According to r2SCAN on HSE06 geometries, the Ge-Y pair (Ge_Al–Y_Al) in AlN (charge 0, spin 1/2, about C1 symmetry) (remark: this charge is never the stable one) has a summed spin population Σρ(Al) of 0.13 electrons, a summed spin population Σρ(Ge) of 0.27 electrons, a summed spin population Σρ(N) of 0.48 electrons and a summed spin population Σρ(Y) of 0.11 electrons. According to PBEsol on HSE06 geometries, Y on Al's site next to Zn on Al's site in alpha-Al2O3 (R-3c) (charge +1, spin 1, about C1 symmetry) has a summed spin population Σρ(Al) of -0.02 electrons, a summed spin population Σρ(O) of 1.95 electrons, a summed spin population Σρ(Y) of 0.01 electrons and a summed spin population Σρ(Zn) of 0.06 electrons.